Calculated properties

## KOH·H2O (space group Cm)
r2SCAN+rVV10, an upper bound results
ferroelectric double-well depth: 84.6 meV atom⁻¹
energy barrier for polarization reversal: 84.6 meV atom⁻¹

## AgLiBr2 (space group Pmc2_1)
r2SCAN+rVV10 results
ferroelectric double-well depth: -20.3 meV atom⁻¹
energy barrier for polarization reversal: 26.4 meV atom⁻¹